First-principles data

With r2SCAN, we obtain for RuCu3Zn4 [P4/mmm] a ρλ product along the least favorable axis of 13.6 ×10⁻¹⁶ Ω m².
Calculations on Y2AgZn2 [C2/m] with r2SCAN yield an EFG tensor eigenvalue Vzz for Ag of 10.1 ×10²¹ V/m² and a silver electric field gradient (EFG) asymmetry parameter of 0.59.
Calculations on MnPt12Sb3 [P4/mmm] with r2SCAN yield a magnitude of ms(Mn) with SOC of 4.22 μB.
With r2SCAN, we obtain for Li2SrAsH [Cmcm] a computed energy band gap of 1.64 eV.
With r2SCAN+U, we obtain for RbSrUBr6 [P-31c] an electron effective mass for density of states calculations of 10 mₑ, a conduction band effective density of states Nc at 300 K of 8.2e+20 cm^-3, an E(next same-spin CB) − E(lowest CB) of 0.00 eV, a separation between the spin-up and spin-down conduction band minima of 0.36 eV, a hole density-of-states effective mass of 30 mₑ and a valence-band effective DOS at 300 K of 4.2e+21 cm^-3.
Calculations on Mg2Zr2CuAgAu2 [P-4m2] with r2SCAN yield a DOS at EF with SOC of 0.43 per eV per atom.
Calculations on Hf2Ir [Fd-3m] with r2SCAN yield an incompressibility of 167 GPa.
Calculations on HfNbGe [Pnma] with r2SCAN yield a mean Bader atomic volume of hafnium of 15.6 Å³, a mean Bader atomic volume of niobium of 17.7 Å³ and a mean Bader atomic volume of germanium of 21.3 Å³.
With r2SCAN, we obtain for SrNiAl4 [Pmma] a stiffness matrix element C44 of 61.6 GPa, a stiffness matrix element C55 of 36.4 GPa and a stiffness matrix element C66 of 78.9 GPa.
With r2SCAN, we obtain for La3HfP5 [P63/mcm] a density of states at the Fermi energy of 0.24 per eV per atom.
Calculations on ThCr2Si2-type TlCo2Se2 [I4/mmm] with r2SCAN shifted to the HSE06 gap yield a refractive index for 589 nm light polarised normal to the c axis of 4.08 and a refractive index for 589 nm light polarised parallel to the c-axis of 3.50.
With r2SCAN+U, we obtain for TmCrTeO6 [P-31c] a number of electrons in occupied 5d states per Tm atom of 1.1, a mean energy of the filled thulium 5d states measured from the valence band edge of -3.92 eV, a number of electrons in occupied 3d states per Cr atom of 4.1, a mean energy of the filled chromium 3d states measured from the valence band edge of -1.98 eV, a number of electrons in occupied 5s states per Te atom of 0.7 and a mean energy of the filled tellurium 5s states measured from the valence band edge of -10.01 eV.